First-principles data

formula, symmetry, functional, RI (long-wavelength limit), electronic dielectric constant, n(589 nm), optical birefringence (λ → ∞), birefringence value (Δn) at λ = 589 nm, photon energy hν at the 1 per micron onset of direct absorption [eV]
Ag3Mg2RuO6, C2/m, r2SCAN shifted to the HSE06 gap, 2.56, 6.57, 3.13, 0.207, 0.680, 2.12